Simulation summary

An Au substitutional on Si in cubic SiC2N4 in Pn-3m, cubic (1 of 8 replaced) was studied in r2SCAN, where its M_tot per cell equals 3 μB and its maximum site-projected spin moment equals 0.769 μB. monoclinic Al5S6 in C2/m, monoclinic was studied in r2SCAN, where its average distance from Al to its 6 nearest neighbors equals 2.498 Å. A neutral Pd-on-Al antisite in tetragonal AlIn3Pd4 in P4/mmm, tetragonal (supercell size: 32 atoms) was studied in N12, where its density of states within about 0.4 eV of the Fermi energy equals 0.365 states/eV per atom. The (001) facet of monoclinic GaBiO3 in P2_1/c, monoclinic (15.1 Å slab) was studied in HSE06, where its ⟨d_NN⟩ equals 1.931 Å, its height difference between the highest and lowest nuclei in the film equals 13.94 Å and its smallest interatomic separation equals 1.817 Å. Within PET-OMat-S (machine-learned potential), cubic Cr4VNb in F-43m, cubic is found to have a volume per atom of 13 Å³/atom. Within r2SCAN, the (110) facet of tetragonal Bi2Ni2ZrMg in I-42d, tetragonal (10.9 Å slab) is found to have a surface formation energy of 1.2 J/m2. Within LDA, a sheet of Ge2S3Se is found to have an ionization energy of 6.1 eV. tetragonal PtFeZr2Sb2 in I-42d, tetragonal was studied in vdW-DF-cx+U, where its calculated width of the largest electronic gap close to E_F equals 1.057 eV and its calculated occupied-unoccupied gap equals 1.057 eV. Cd5S3Te2 in Imm2 was studied in LMBJ, where its harmonic mean of the directional hole effective masses equals 0.544 m0. The (110) surface of Sc2CoGa in Fm-3m (9.0 Å film) was studied in PBEsol (remark: not the ground state), where its work function Φ equals 3.6 eV. Sn substituting for Hf in 1T-HfTe2 in P-3m1 (1 in 9) was studied in rVV10, where its density of states within about 0.4 eV of the Fermi energy equals 0.313 states/eV per atom. Within OFR2, a neutral Sc self-interstitial in monoclinic Sc6GeSe2S3 in C2/m, monoclinic (supercell size: 36 atoms) is found to have a density of states within about 0.4 eV of the Fermi energy of 0.501 states/eV per atom. A S substitutional on Te (site 1 of 2) in monoclinic Cd5Se3Te2 in Cm, monoclinic (1 of 6 replaced) was studied in HSE06 (remark: doubtful: it includes the strain energy of another functional's geometry), where its energy of substitution equals -0.4 eV. A neutral Rb-on-Ag antisite in rhombohedral AgRbF2 in R-3m, rhombohedral (supercell size: 28 atoms) was studied in PBEsol, where its calculated width of the largest electronic gap close to E_F equals 2.929 eV and its calculated occupied-unoccupied gap equals 2.929 eV. Within r2SCAN+D3(BJ), La2RhBi4 in P-4m2 is found to have a density of states within about 0.4 eV of the Fermi energy of 0.676 states/eV per atom. Within r2SCAN, the (101) surface of Ba2LaRh in P4/nmm (12.0 Å film) is found to have a work function Φ of 2.4 eV. Within LDA, the (11-20) facet of trigonal Mg2SrAs2 in P-3m1, trigonal (8.8 Å slab) (remark: doubtful: it includes the strain energy of another functional's geometry) is found to have a surface formation energy of 0.9 J/m2. rhombohedral CoIrTi2 in R-3m, rhombohedral was studied in PBEsol, where its lattice constant a equals 4.276 Å and its lattice constant c equals 10.47 Å. tetragonal CaBa5 in P4/mmm, tetragonal was studied in PET-OMat-S (machine-learned potential), where its volume per atom equals 60 Å³/atom. Within r2SCAN, a neutral In-on-Sn antisite in orthorhombic Sn2InNi8 in Immm, orthorhombic (supercell size: 33 atoms, reference: pure elements) is found to have a defect formation energy of 0.3 eV. A Br substitutional on Te in B2 neptunium monotelluride (1 of 16 replaced) was studied in LDA, where its density of states within about 0.4 eV of the Fermi energy equals 3.143 states/eV per atom, its spin polarization P close to the Fermi level equals 84.14 %, its M_tot per cell equals 74.76 μB and its maximum site-projected spin moment equals 4.047 μB. Within HSE06+D3, monoclinic Pt2Se3S in P2/m, monoclinic is found to have a formation energy referenced to the R-3m phases of PtS2 and PtSe2 of 6.116 meV/atom. Ta5CdS12 in P-62m (close pair) was studied in HSE06+D3(BJ) (remark: doubtful: it includes the strain energy of another functional's geometry), where its E(pair) − E(isolated defects) equals 0.879 eV. monoclinic SnSiO4 in Cc, monoclinic was studied in MACE-MPA-0+D3(BJ) (machine-learned potential), where its formation energy per atom equals -2.2 eV per atom.